DFT results

With r²SCAN, we obtain for monoclinic SnCu2MgTe3Se (space group Cm) a ⟨dNN⟩ (Sn site, 4-fold coordination) of 2.748 Å.